interstitial O in the Cu(100) subsurface, 1.7 O nm⁻², minimum-energy subsurface site no deeper than 2.15 Å | BEEF-vdW on rescaled rev-vdW-DF2 geometries (remark: the same calculation in rev-vdW-DF2 missed its lab check on pure metals) | reaction energy for H2O(g) → O(absorbed) + H2(g) (negative if exothermic) 2.61 eV | energy with respect to surface-adsorbed O 2.15 eV
subsurface interstitial H under the Al/Sc-terminated Al3Sc(111) surface, 1.1 H atoms/nm², most stable site up to 2.15 Å deep | RPBE on rescaled rev-vdW-DF2 geometries (remark: the same calculation in rev-vdW-DF2 missed its lab check on pure metals) | H solution energy relative to half a gas-phase H2 molecule (negative if exothermic) 0.36 eV | energy with respect to surface-adsorbed H 0.66 eV
sulfur interstitial in the subsurface region of tetragonal MoSi2(112) (Si-terminated), 1.2 × 10¹⁴ S atoms/cm², most stable position in the 2.15–4.3 Å depth range | RPBE on rescaled rev-vdW-DF2 geometries (remark: the same calculation in rev-vdW-DF2 missed its lab check on pure metals; metastable, as a structure with a displaced host atom lies over 1 eV lower) | reaction energy for H2S(g) → S(absorbed) + H2(g) (negative if exothermic) 5.60 eV | energy with respect to surface-adsorbed S 6.53 eV
subsurface interstitial N under the Rh(111) surface, 1.8 N atoms/nm², most stable site 2.15 to 4.3 Å deep | RPBE on rescaled rev-vdW-DF2 geometries (remark: the same calculation in rev-vdW-DF2 missed its lab check on pure metals) | incorporation energy of N with μ_N = E(NH3) − 3/2 E(H2) (gas-phase molecules, negative when exothermic) 2.91 eV | energy with respect to surface-adsorbed N 2.23 eV
subsurface interstitial B under the Mo(110) surface, 1.8 B atoms/nm², most stable site 2.15 to 4.3 Å deep | BEEF-vdW on rescaled rev-vdW-DF2 geometries (remark: the same calculation in rev-vdW-DF2 missed its lab check on pure metals) | incorporation energy of B with μ_B = E(BH3) − 3/2 E(H2) (gas-phase molecules, negative when exothermic) 0.55 eV | energy with respect to surface-adsorbed B 1.31 eV
interstitial B atom beneath the TaSi2(10-12) surface with Si termination, 1.0 × 10¹⁴ B atoms/cm², most stable position in the 2.15–4.3 Å depth range | rev-vdW-DF2 (remark: this method missed its lab check on pure metals) | incorporation energy of B with μ_B = E(BH3) − 3/2 E(H2) (gas-phase molecules, negative when exothermic) -0.31 eV | energy with respect to surface-adsorbed B 0.68 eV
subsurface interstitial O under the Al/Co-terminated CoAl(110) surface, 1.5 O atoms/nm², most stable site up to 2.15 Å deep | RPBE on rescaled rev-vdW-DF2 geometries (remark: the same calculation in rev-vdW-DF2 missed its lab check on pure metals) | reaction energy for H2O(g) → O(absorbed) + H2(g) (negative if exothermic) 1.86 eV | energy with respect to surface-adsorbed O 2.30 eV
subsurface interstitial O under the Si-terminated IrSi(011) surface, axes b < a < c, 1.3 O atoms/nm², most stable site 2.15 to 4.3 Å deep | r2SCAN+rVV10 on rescaled rev-vdW-DF2 geometries (remark: the same calculation in rev-vdW-DF2 missed its lab check on pure metals; a whole plane shifted sideways, so it may depend on the slab's size) | reaction energy for H2O(g) → O(absorbed) + H2(g) (negative if exothermic) 2.31 eV | energy with respect to surface-adsorbed O 2.29 eV